Zr2Ru6C (Fm-3m)
functional: PET-MAD-S 1.6 (machine-learned potential)
remark: without LO-TO splitting
highest Γ-point phonon frequency: 607 cm-1